DFT results

Task: estimate the r²SCAN+rVV10 result for a (01-15)-oriented surface of TaBiAg2O6 (space group R-3) (remark: may be polar).
Answer: surface energy per unit area 0.98 J/m²